Calculated properties

formula	system	method	average net Bader charge of 2 tellurium atoms at a distance of 5.8 Å from the defect centre [e]	q_Bader(Cd) for one atom 5.9 Å from the defect center [e]	q_Bader(Te) for one atom 6.4 Å from the defect center [e]
CdTe (cadmium(II) telluride)	As–As complex (As_Te–As_Te), defect charge of +2	r²SCAN	-0.58	0.57	-0.58